Computed values

Within r²SCAN on r²SCAN+rVV10 geometries, a B atom (in BH2; bonded to 2 H, and to 3 Al of the surface) of the adsorbed product of the step BH3 → BH2* + H* on adsorbate-free Al(111) (coverage 0.91 per nm²) (remark: the product may have lower forms) is found to have a Bader charge of B (ground state) of -0.55 e, a Bader charge of B (with the core hole, counting its charge) of -1.54 e and an adsorbate's gain of Bader electrons with the core hole (which overstates the charge transfer) of 0.78.
B migration by the interstitial mechanism in Ta2N [P-31m] (at rest B takes a site of N and pushes that atom out, at the highest saddle for diffusion within the (001) plane, B next to 6 Ta) was studied in r2SCAN, where its Bader charge of B equals -1.23 e and its Bader volume of B equals 10.8 Å³.
interstitial B in amorphous NbN (relaxed from the largest voids, mean over sites) was studied in r2SCAN (remark: a learned potential made the glass), where its Bader charge of B (at rest) equals 0.74 e, its Bader volume of B (at rest) equals 6.3 Å³, its magnetic moment of B (at rest) equals 0 μB and its distance from B to its nearest atom (at rest) equals 1.47 Å.
Within r²SCAN on r²SCAN+rVV10 geometries, a B atom (bonded to 3 F, and to O of the surface) of intact adsorbed BF3 on hydroxylated wurtzite ZnO(0001), with 5.6 bridging OH per nm² (coverage 0.92 per nm²) (remark: the slab has an unscreened polarization field; a bond of the surface opens) is found to have a Bader charge of B (ground state) of 2.45 e, a Bader charge of B (with the core hole, counting its charge) of 2.29 e and an adsorbate's gain of Bader electrons with the core hole (which overstates the charge transfer) of 0.48.
A B–B defect pair (BMg–BMg) in magnesia (charge +2, atom: B with 3 O at 1.38 to 1.41 Å and 3 Mg at 2.40 to 2.43 Å, part of the defect) was studied in r2SCAN, where its Bader charge of B (ground state) equals 2.33 e.
Within r2SCAN, a S–vacancy defect pair (SN–VB) in zinc-blende boron nitride (charge -2, atom: B with 3 N at 1.55 to 1.56 Å and 1 S at 1.79 Å, 1.8 Å from the defect) is found to have a Bader charge of B (ground state) of 2.08 e and a change in the Bader charge of B (from the perfect crystal) of -0.11 e.
Within r2SCAN, B_i diffusion in zirconium [P6_3/mmc, no. 194] (at the highest saddle for diffusion in three dimensions, B next to 6 Zr) is found to have a Bader charge of B of -1.92 e and a Bader volume of B of 16.5 Å³.